| Formula | Symmetry | Case | Method | Remark | Result |
|---|---|---|---|---|---|
| 4H-silicon carbide | - | Ti–C defect pair (Ti_Si–C_i), 4H polytype, charge 0, Cs symmetry, local vibrational mode: the highest of 3, mainly a stretch of C-C | HSE06 at r2SCAN's lattice | - | harmonic wavenumber 1584 cm-1 |
| tetragonal rutile stannic oxide | - | substitutional Ca impurity at the Sn site (Ca_Sn), with the pure elements as reservoirs | r2SCAN with HSE06 band edges + a polaron self-interaction correction | not checked against measurements | formation energy with Fermi level in mid gap 1.92 eV; most stable charge with Fermi level in mid gap -1 e |
| the reaction WOCl4(g) + 10 SiH3Cl(g) → WSi2(s) + 7 SiCl2(g) + SiO(g) + 15 H2(g) | - | - | r2SCAN+rVV10//rev-vdW-DF2 | this method missed its lab check, putting depositions too far uphill | electronic reaction energy 10.11 eV; reaction free energy with each gas at 1 bar (200 °C) 2.20 eV; reaction free energy with each gas at 1 bar (300 °C) 0.74 eV; reaction free energy with each gas at 1 bar (400 °C) -0.74 eV |
| interstitial hydrogen impurity just beneath the (100) face of rhodium | - | 1.7 H atoms/nm², most stable site 2.15 to 4.3 Å deep | r2SCAN+rVV10 on rescaled rev-vdW-DF2 geometries | the same calculation in rev-vdW-DF2 missed its lab check on pure metals | absorption energy (H taken from gaseous ½ H2, negative if exothermic) 0.24 eV; energy relative to H on the surface 0.88 eV |
| pseudomorphically strained Al thin film on an adsorbate-free Ti-terminated TiN(111) substrate | - | - | RPBE | the same calculation in r2SCAN+rVV10 missed its lab check on wetting; the slab's magnetism may be an artefact | energy per atom to add monolayer 1 from the unstrained bulk metal (negative if it wets) -0.86 eV; energy per atom to add monolayer 2 from the unstrained bulk metal -0.08 eV; energy per atom to add monolayer 3 from the unstrained bulk metal 0.00 eV; change in surface energy from the first monolayer, against the bulk metal -1.77 J/m²; binding energy per atom of the first monolayer against free atoms (positive if bound) 4.01 eV |
| (101) surface of α-cristobalite SiO2 with NH2 at a coverage of 4.9 nm⁻² | - | surface O atom (bonded to 2 Si; 1.9 Å below the surface's top heavy atom; one of 20 alike) | HSE06 ΔSCF on r2SCAN+rVV10 geometries | its lab check passed, but had no case like this; one of several forms of this termination; the surface is metastable, as it has a lower form | core-level O 1s binding energy (from the vacuum level, calibrated to one measured line) 536.32 eV; core-level O 1s binding-energy shift (relative to the substrate's own line) 0.02 eV |
| the gas-phase ion-pair formation e⁻ + AlMe(dmae) → Al(dmae)⁺ + CH3⁻ + e⁻ | - | dmae: 2-dimethylaminoethoxo | B2GP-PLYP-D3(BJ)//ωB97X-D3(BJ) | not checked against measurements | thermochemical threshold energy at 0 K 8.51 eV |
| Al2Ti | Cmmm | aluminum–titanium divacancy, with the a axis shorter than b | DFT (PBEsol) | the same calculation in r2SCAN missed its lab check on diffusion in compounds | effective formation energy (stoichiometric crystal at 300 °C) 3.04 eV |
| 4H-SiC (P63mc) with Sn on 2.78% of the C sites (1.3×10²¹ cm⁻³) | - | periodic array of neutral dopants, site beside 4 Si (hexagonal), at the undoped r2SCAN lattice, site symmetry 3m, no spin-orbit coupling | LAK on r2SCAN geometries | not checked against measurements | calculated band gap of the undoped host 3.008 eV |
| the gas-phase dissociative ionization e⁻ + Sc(MeCp) → Sc⁺ + MeCp + 2 e⁻ | - | - | ωB97M-V//ωB97X-D3(BJ) | not checked against measurements | thermochemical threshold energy at 0 K 9.78 eV |
| Zr3Al | Pm-3m | off-center substitutional Cl at the Zr site | DFT (PBEsol) | not checked against measurements | formation energy relative to that of Cl's most stable site (extreme Zr-rich limit, where a native defect costs no energy) 0.70 eV; formation energy relative to that of Cl's most stable site (extreme Al-rich limit, where a native defect costs no energy) 0.00 eV; formation energy relative to that of Cl's most stable site (chemical potentials midway between their two extremes) 0.00 eV |
| InGaZnO4 in a low-density amorphous state at 5.53 g/cm³ | - | O atom (bonded to 2 In and 1 Ga; 2.84 Å from the defect) at interstitial H (charge -1; as H on metal; nearest metals In at 1.9 Å, In at 2.0 Å, In at 3.6 Å, In at 3.7 Å and In at 3.7 Å) | HSE06 on r2SCAN geometries | such values missed their lab check; a learned potential made the glass; usually not the lowest form at this charge | quadrupole coupling C_Q of ¹⁷O 5.17 MHz |
| CaAuAl | Pnma | r2SCAN structure, axes b < a < c | LAK | - | ballistic conductance per area (across the (001) plane) 0.357 ×10¹⁵ S/m²; ballistic conductance per area (across the (100) plane) 0.306 ×10¹⁵ S/m²; ballistic conductance per area (across the (010) plane) 0.403 ×10¹⁵ S/m²; ballistic conductance per area (across the (110) plane) 0.386 ×10¹⁵ S/m²; ballistic conductance per area (across the (101) plane) 0.345 ×10¹⁵ S/m²; ballistic conductance per area (across the (011) plane) 0.412 ×10¹⁵ S/m² |
| Si(100)-(2×1), with one H on each dimer atom | - | bis(ethylcyclopentadienyl)ruthenium adsorbed on a full inhibitor layer of butylphosphonic acid (bound by BuPO3H2 + H* → PC4H10O3* + H2; 5.1 per nm²), 1.18 nm² cell, gas at 10 Pa | transition-state theory on rev-vdW-DF2//r2SCAN+rVV10 | not checked against measurements; with estimated vibrations | log10 of the equilibrium fractional coverage by the intact molecule, ignoring reactions (250 °C) -9.9 |
| the gas-phase dissociation GeF2(NH2)2 → GeF(NH2)2 + F | - | - | PBE0-D3(BJ)//ωB97X-D3(BJ) | not checked against measurements | bond dissociation energy at 0 K 5.39 eV |
| initially clean m-HfO2(-111) with an adsorbed HCl density of 3.1 × 10¹⁴ cm⁻² | - | reaction HCl(g) → HCl(surface, split or whole), 1.31 nm² cell | RPBE//r2SCAN+rVV10 | not checked against measurements; a rebuilt layer, which a real surface needn't reach | mean reaction energy (from zero up to this coverage) -1.10 eV; mean reaction energy (from 1.5 per nm² up to this coverage) -0.98 eV |
| tantalum metal (Ta) | Im-3m | in compression along [111], other stresses relaxed | r2SCAN meta-GGA | - | true compressive stress (at 0.8% compressive strain) 1.54 GPa; true compressive stress (at 2% compressive strain) 3.86 GPa; true compressive stress (at 4% compressive strain) 7.30 GPa; true compressive stress (at 6% compressive strain) 10.1 GPa; true compressive stress (at 8% compressive strain) 15.4 GPa |
| the reaction SiH3N(CH3)2* → N(CH3)2* + SiH3* on Si-terminated IrSi(011) (axes b < a < c) | - | - | r2SCAN+rVV10//rev-vdW-DF2 | the same calculation in rev-vdW-DF2 missed its lab check; it probably has a faster way to split; only an estimate, as no saddle converged | energy of the transition state relative to the gas-phase reactant -1.55 eV |
| cleavage of the Si–H bond in the Si(GeH3)F2–H cluster model of SiGe by OH⁻ in aqueous solution | - | 3 further explicit waters, etchant at 1 mol/L, associative path | PBE0-D3(BJ)/SMD//B3LYP-D4 | this method missed its lab check; another path, with a much lower barrier, may be taken instead | Gibbs energy barrier at 25 °C (largest rise from the reactants or any minimum reached first) 67.0 kJ/mol; log10 of the Eyring rate per bond in s⁻¹ (25 °C, 1 mol/L of etchant) 1.0 |
| CH3C(O)NCH2/Ru(10-15) | - | - | RPBE//rev-vdW-DF2 | the same calculation in rev-vdW-DF2 missed its lab check | adsorption energy (negative if bound) -2.11 eV; formation energy (against CH4(g), NH3(g), H2O(g) and H2(g)) 3.24 eV |
| bare W(110) slab | - | C atom (in C5H15N2Si; bonded to 3 H and N; one of 4 alike) of reacted SiMe2(NMe2)2 (split into C5H15N2Si (on W) and CH3 (on W)), coverage 0.88 per nm² | r2SCAN on r2SCAN+rVV10 geometries | other products may be lower; the hole is probably overscreened in this small cell; a charge-transfer final state, so the main line may lie higher | Bader charge of C (with the core hole, counting its charge) -0.75 e; adsorbate's gain of Bader electrons with the core hole (which overstates the charge transfer) 0.62 |
| clean w-ZnO(10-10) | - | reaction MoO2Cl2 → MoO2Cl* + Cl* (dissociative adsorption), 1.34 nm² cell | r2SCAN+rVV10 | - | Mo-O distance at the transition state (a bond that the reaction forms) 2.71 Å; Cl-Zn distance at the transition state (a bond that the reaction forms) 2.43 Å; Mo-Cl distance at the transition state (a bond that the reaction breaks) 2.52 Å; lower bound on the transition state's imaginary frequency 49 cm-1 |
| gaseous ZnEt(SH)⁺ | - | doublet, cation of: ethyl(sulfanyl)zinc | ωB97X-D3(BJ) | - | Zn-C distance (center to ligand) 2.151 Å; Zn-S distance 2.137 Å; C-Zn-S angle 177 degrees |
| LaZnGa | P63/mmc | r2SCAN structure | PBEsol + Boltzmann transport with a constant mean free path | the same calculation in r2SCAN missed its lab check; the mean Hall coefficient's sign depends on the scattering that is assumed | apparent carrier density from the size of the mean Hall coefficient at 295 K 4.22 ×10²² cm⁻³; Hall mobility at 295 K per nm of mean free path 0.508 cm²/(V s) |
| bare TiO2 anatase (101) surface | - | surface Ti atom (bonded to 5 O; 0.9 Å below the surface's top heavy atom; one of 6 alike) | PBEsol ΔSCF on r2SCAN+rVV10 geometries | its calibration, in a metal, may not carry over; less sure for a transition metal in a compound | core-level Ti 2p3/2 binding energy (from the vacuum level, calibrated to one measured line) 462.86 eV |
| Pt5ZnAs | P4/mmm | r2SCAN structure | HSE06 hybrid DFT | - | mean Fermi velocity 6.81 ×10⁵ m/s |
| zircon-type hafnium orthosilicate | - | vacant O site (Va_O), charge +1, spin 1/2, about Cs symmetry, nucleus: O with 1 Si at 1.61 Å and 2 Hf at 2.13 to 2.29 Å, 1.61 Å from the atom with the most spin, mean of 2 alike | PBEsol on HSE06 geometries | this charge is never the stable one | isotropic ¹⁷O hyperfine coupling a -26.2 MHz; axial ¹⁷O hyperfine coupling b (A∥ = a + 2b) -8.96 MHz; quadrupole coupling eQVzz/h of ¹⁷O -2.88 MHz; net spin on the atom (in its Voronoi cell) 0.055 electrons |
| Co(0001) with adsorbed HCl and no other surface species or termination layer | - | coverage 1.19 per nm², intact | r2SCAN+rVV10 | at best metastable, as a reacted form is lower in r2SCAN+rVV10 | shortest bond from adsorbate Cl to surface Co 2.63 Å; largest change in Cl-H bond length on adsorption 0.012 Å |
| amorphous In-Ga mixed oxide with a molar In-to-Ga ratio of 1:1 | - | O atom (bonded to 2 In and 1 Ga; 2.76 Å from the defect) at an O vacancy holding two H (charge +2; as one H on metal and a hydroxyl; the missing O was bonded to 1 In and 2 Ga; nearest metals Ga at 1.8 Å, Ga at 1.9 Å, In at 2.4 Å, Ga at 3.4 Å and In at 3.8 Å) | r2SCAN meta-GGA | such values missed their lab check; a learned potential made the glass | quadrupole coupling C_Q of ¹⁷O 3.59 MHz; field-gradient asymmetry η 0.53 |
| amorphous phase of Al2O3 | - | reaction Al-O + H2O → Al-OH + H-O of one molecule with one Al-O bond, at one 1.83 Å bond picked for a low transition state and for a low product, with the attacked Al bonded to 5 O, and the leaving O to 3 Al at angles of 118° and 148° to the bond | r2SCAN+rVV10 | this method missed its lab check on reaction energies; a learned potential made the glass; other bonds change too; the search is unsure in glasses with a metal; includes a lasting rearrangement of the glass | free energy of reaction (each gas at 1 bar, 25 °C) -0.45 eV; free energy of reaction (each gas at 1 bar, 400 °C) 0.20 eV; free energy of reaction (each gas at 1 bar, 900 °C) 1.03 eV |
| ruthenium aluminide (RuAl) | Pm-3m | one S atom captured by the Ru monovacancy | r2SCAN meta-GGA | not checked against measurements | log10 of the vacancies per host atom needed to trap half of the S (100 °C) -46.5; log10 of the vacancies per host atom needed to trap half of the S (400 °C) -26.4; log10 of the vacancies per host atom needed to trap half of the S (800 °C) -17.1 |
| a 5-layer stack of BN in Ab Bc Ab Bc Ab stacking | - | sites lettered from the bottom, anions in capitals | HSE06 on r2SCAN+rVV10 geometries | not checked against measurements | conduction band minimum relative to the vacuum above (at M) -0.963 eV; share of the conduction band minimum on layer 1 from the bottom 4 %; share of the conduction band minimum on layer 2 from the bottom 30 %; share of the conduction band minimum on layer 3 from the bottom 30 %; share of the conduction band minimum on layer 4 from the bottom 30 %; share of the conduction band minimum on layer 5 from the bottom 4 % |